DFT results

Task: estimate the r2SCAN meta-GGA result for an O atom (bonded to 2 In and 2 Zn; 3.37 Å from the defect) at interstitial H (charge +1; as a hydroxyl; nearest metals Zn at 2.5 Å, Zn at 2.6 Å, Zn at 2.6 Å, In at 2.7 Å and In at 3.2 Å) in low-density amorphous InGaZnO₄ (5.24 g/cm³) (remark: not checked against measurements; a learned potential made the glass; includes a lasting rearrangement of the glass; without the cell's charged background, about 0.2 eV higher per unit of positive charge; with the core hole its sign may differ).
Answer: O 1s binding energy shift in the initial-state approximation, relative to the O mean in the pristine film 0.26 eV and defect-induced initial-state shift in the O 1s binding energy of the same atom -0.08 eV